Simulation summary

Task: estimate the DFT-PBEsol result for o-MAX TiMo2AlC2.
Answer: compression modulus 234 GPa

Task: estimate the PET-OMat-S (machine-learned potential) result for HfWGa4 intermetallic (F-43m).
Answer: compression modulus 119 GPa

Task: estimate the PET-OMat-S (machine-learned potential) result for CdTl2SiSe4 (I-42m).
Answer: compression modulus 24 GPa

Q: What does DFT (LDA) give for Pb2CaAsBr2Cl (P4/mmm)?
A: The compression modulus is 43 GPa.

Q: What does PET-MAD-S 1.6 (machine-learned potential) give for CaZnGa3 intermetallic (I-4m2)?
A: The compression modulus is 59 GPa.

Q: What does SevenNet-0 (machine-learned potential) give for MnNi7 intermetallic (Fm-3m)?
A: The compression modulus is 209 GPa.

Task: estimate the DFT-HSE06 result for Mg2Zn3Al intermetallic (R-3m).
Answer: compression modulus 62 GPa

Q: What does DFT-PBEsol give for SrCaY4Ag4Au2 (Imm2)?
A: The compression modulus is 64 GPa.

Task: estimate the DFT-PBEsol result for Al2SSe2 (Imm2).
Answer: compression modulus 31 GPa

Q: What does PET-OMAD-S (machine-learned potential) give for gamma-TiAl?
A: The compression modulus is 107 GPa.
Experiment gives TiAl (γ, P4/mmm) a bulk modulus of 110 GPa (298 K).

Task: estimate the PET-MAD-S 1.6 (machine-learned potential) result for barium bromide (Ba2Br5) (Ibam).
Answer: compression modulus 28 GPa

Task: estimate the PET-OMAD-S (machine-learned potential) result for SnCSi3 (Cm).
Answer: compression modulus 99 GPa

Q: What does DFT-PBEsol give for gallium bismuth oxide (GaBiO4) (Cmmm)?
A: The compression modulus is 168 GPa.

Q: What does MACE-MPA-0 (machine-learned potential) give for SrLaAgIn (F-43m)?
A: The compression modulus is 38 GPa.

Task: estimate the DFT-PBEsol result for tantalum niobium copper silicide (TaNbCu2Si4) (P4mm).
Answer: compression modulus 181 GPa

Task: estimate the DFT-PBEsol result for yttrium scandium aluminum nitride (Y2Sc2AlN5) (R-3m).
Answer: compression modulus 196 GPa